First-principles data

PET-OMat-S+D3(BJ) (machine-learned potential) predicts that monoclinic TlNa2KBr4 (space group No. 10) has an E_form of -1.67 eV/atom.

mBEEF gives cubic Zn2AgHf (space group No. 225) an E_form of -0.09 eV/atom.

LDA+SOC gives SrPdCu2 (space group R-3m) (remark: doubtful: it includes the strain energy of another functional's geometry) an E_form of -0.20 eV/atom.

r2SCAN predicts that tetragonal Ag2CaSiSe4 (space group No. 121) has an E_form of -0.80 eV/atom.

PBEsol gives TaV2SiC4 (space group P3m1) an E_form of 0.08 eV/atom.

rVV10 predicts that SO2 (space group Aea2) has an E_form of -1.17 eV/atom.

SevenNet-l3i5 (machine-learned potential) gives monoclinic InAg5O4 (space group No. 10) (remark: doubtful: it relaxed to a cell whose proportions differ from the given one's by over 8%) an E_form of -0.40 eV/atom.

r2SCAN predicts that W3Si4 (space group I4/mmm) has an E_form of -0.27 eV/atom.

PBEsol predicts that monoclinic Ga2CuAgTe3S (space group No. 8) has an E_form of -0.27 eV/atom.

LDA predicts that Sr2Pd2Au2Si3Ge (space group C2) has an E_form of -0.69 eV/atom.

HSE06 predicts that V2GaC (space group R3m) has an E_form of -0.63 eV/atom.

PBEsol predicts that tetragonal AlRhNi2 (space group No. 123) has an E_form of -0.45 eV/atom.

r2SCAN predicts that orthorhombic Pd4NbTa (space group No. 47) has an E_form of -0.45 eV/atom.

LAK predicts that orthorhombic Rh2CaB2 (space group No. 70) (remark: doubtful: it includes the strain energy of another functional's geometry) has an E_form of -0.62 eV/atom.

rVV10 gives monoclinic Au2Br3Cl (space group No. 6) an E_form of -0.35 eV/atom.

HSE06 gives monoclinic Ti2SiGe (space group No. 10) an E_form of -0.54 eV/atom.

r2SCAN gives orthorhombic Zr2Hf2CN3 (space group No. 47) an E_form of -1.74 eV/atom.

MS1 gives orthorhombic AgAlSe2 (silver aluminum selenide) (space group No. 31) an E_form of -0.55 eV/atom.

HSE06 gives rhombohedral Cu3Sr (space group No. 166) an E_form of -0.06 eV/atom.

rVV10 predicts that trigonal Zr3TiSSe7 (space group No. 156) has an E_form of -1.29 eV/atom.

r2SCAN predicts that tetragonal AlCuRu (space group No. 107) has an E_form of -0.20 eV/atom.

vdW-DF3-opt1 predicts that triclinic GaAl2Zn9 (space group No. 2) (remark: doubtful: it includes the strain energy of another functional's geometry) has an E_form of 0.03 eV/atom.

r2SCAN+D3(BJ) gives monoclinic AgMgSe2O6 (space group No. 12) an E_form of -1.13 eV/atom.

r2SCAN gives Ti7Ir (space group Pm-3) an E_form of -0.19 eV/atom.

HSE06 gives tetragonal AuZrGe2 (space group No. 129) an E_form of -0.47 eV/atom.

r2SCAN predicts that monoclinic Pb5GeTe6 (space group No. 12) has an E_form of -0.41 eV/atom.

WC predicts that monoclinic Cs2Ti2O5 (cesium dititanate) (space group No. 12) (remark: doubtful: it includes the strain energy of another functional's geometry) has an E_form of -2.74 eV/atom.

SevenNet-0 (machine-learned potential) predicts that trigonal AgCaCl3 (space group No. 162) (remark: doubtful: it relaxed to a cell whose proportions differ from the given one's by over 8%) has an E_form of -1.71 eV/atom.

HSE06 predicts that CsLaO2 (space group P63/mmc) has an E_form of -2.61 eV/atom.

LDA gives trigonal PdO2 (palladium dioxide) (space group No. 164) (remark: doubtful: it relaxed to a cell whose proportions differ from the given one's by over 8%) an E_form of -0.72 eV/atom.

PBEsol predicts that NiAg2Si (space group I4/mmm) has an E_form of 0.12 eV/atom.

PET-MAD-S 1.6 (machine-learned potential) predicts that TlHgRhI6 (space group P312) has an E_form of -0.53 eV/atom.